Calculated properties

| Formula | Symmetry | System | Functional | Electron band mass [m0] | lab value |
|---|---|---|---|---|---|
| α-silicon nitride | - | +1% uniaxial deformation along [1-100] | GFN1-xTB (tight binding) | 0.83 | Si3N4 (amorphous): electron mass = 0.5 m_e (film, approximate value) |
| Al1 B3 N4 | No. 6 | -2% uniaxial deformation along [100] | GFN1-xTB (tight binding) | 0.55 | - |